Simulation summary

When Bi substituting for V in WVS3Se in P3m1 (1 in 4) is calculated with PBE+D3(BJ), the lattice parameter along the a axis is 3.231 Å, the unit-cell parameter c is 12.31 Å, the mean dopant-site bond length (CN = 6) is 2.726 Å and the atomic volume change ΔΩ/Ω_0 is 5.214 %.
When Cd substituting for Mg (site 2 of 3) in MgZnO2 in Cm (1 in 6) is calculated with GGA-PBEsol, the lattice parameter along the a axis is 17.04 Å, the b is 3.288 Å, the unit-cell parameter c is 5.221 Å, the mean dopant-site bond length (CN = 4) is 2.168 Å and the atomic volume change ΔΩ/Ω_0 is 2.729 %.
When copper incorporated on the silver sublattice (CuAg) in LiAgTa2O6 in No. 146 (1 in 4) is calculated with GGA-PBEsol, the lattice parameter along the a axis is 5.296 Å, the unit-cell parameter c is 13.87 Å, the mean dopant-site bond length (CN = 3) is 2.047 Å and the atomic volume change ΔΩ/Ω_0 is -1.666 %.
We ran GGA-PBEsol on ordered Ta0.2Nb0.8N in No. 187 and found that its lattice parameter along the a axis is 2.933 Å and its unit-cell parameter c is 14.30 Å.
When a (11-20) film of LaCuO2 (about 8 Å thick) is calculated with GGA-PBE, the lattice parameter along the a axis is 6.115 Å, the b is 6.686 Å, the average nearest-neighbor distance ⟨d_NN⟩ is 1.935 Å and the thickness between the outermost atoms is 5.503 Å.
When ordered HfTa1.5Nb1.5C4 in No. 1 is calculated with r²SCAN, the lattice parameter along the a axis is 3.191 Å, the b is 5.522 Å and the unit-cell parameter c is 10.58 Å.
When CdZn2S3 in No. 156 is calculated with GGA-PBE, the lattice parameter along the a axis is 3.948 Å and the unit-cell parameter c is 19.57 Å.
We ran GGA-PBEsol on alpha-WC (under -1.5% of biaxial strain in the (0001) plane) and found that its lattice parameter along the a axis is 2.858 Å and its unit-cell parameter c is 2.847 Å. As measured, unstrained WC (hexagonal, P-6m2) has a = 2.907, c = 2.837 Å.
We ran GGA-PBE on magnesium incorporated on the aluminum sublattice (MgAl) in BAlP2 in No. 156 (1 in 9) and found that its lattice parameter along the a axis is 3.500 Å, its unit-cell parameter c is 6.086 Å, its mean dopant-site bond length (CN = 4) is 2.394 Å and its atomic volume change ΔΩ/Ω_0 is -0.014 %.
When antimony incorporated on the sulfur sublattice (SbS) (site 1 of 2) in MoSeS in No. 164 (1 in 12) is calculated with PBE+D3(BJ), the lattice parameter along the a axis is 3.226 Å, the unit-cell parameter c is 24.77 Å, the mean dopant-site bond length (CN = 3) is 2.717 Å and the atomic volume change ΔΩ/Ω_0 is 0.872 %.
We ran GGA-PBE on Ta2NbC3 in I4/mmm and found that its lattice parameter along the a axis is 3.165 Å, its unit-cell parameter c is 13.47 Å, its density is 12.08 g cm⁻³, its average nearest-neighbor distance ⟨d_NN⟩ is 2.223 Å and its smallest interatomic separation is 2.207 Å.
When arsenic incorporated on the indium sublattice (AsIn) (next to 10 Au and 2 Ni) in Ni5Au7AgIn3 in No. 38 (1 in 6) is calculated with GGA-PBEsol, the lattice parameter along the a axis is 8.978 Å, the b is 5.629 Å, the unit-cell parameter c is 9.852 Å, the mean dopant-site bond length (CN = 12) is 2.841 Å and the atomic volume change ΔΩ/Ω_0 is -0.327 %.